Task: estimate the r2SCAN+D3(BJ)-ATM result for Nb2Ta6CN3 (space group P2/m, no. 10).
Answer: density of states within about 0.4 eV of the Fermi level 0.398 states/eV per atom

Q: What does DFT-r2SCAN give for a neutral Ca monovacancy (V(Ca)) in In3Ca (space group P6_3/mmc, no. 194) (24-atom cell)?
A: The density of states within about 0.4 eV of the Fermi level is 0.510 states/eV per atom.

Q: What does mBEEF give for PtIrRaSe2O4 (space group C2, no. 5)?
A: The density of states within about 0.4 eV of the Fermi level is 0.694 states/eV per atom.

Task: estimate the r2SCAN+D3(BJ) result for Li at the Pt position (Li(Pt)) in L12 AgPt3 (space group Pm-3m, no. 221) (16.7% Li).
Answer: density of states within about 0.4 eV of the Fermi level 0.570 states/eV per atom